Computed values

| Formula | System | Method | ECN of Lu | Mean Lu bond length [angstrom] | ECN of Hf | Mean Hf bond length [angstrom] | ECN of Zr | Mean Zr bond length [angstrom] |
|---|---|---|---|---|---|---|---|---|
| polar orthorhombic (Pca21) Hf0.5Zr0.5O2 with Lu on 6.25% of the cation sites and compensating vacancies on 1.56% of the O sites | clamped to the polar phase's (111) plane at -2% biaxial strain, in its own lowest orientation, one quasi-random Hf15Zr15Lu2O63 cell | r²SCAN+rVV10 | 6.4 | 2.201 | 6.7 | 2.117 | 6.7 | 2.129 |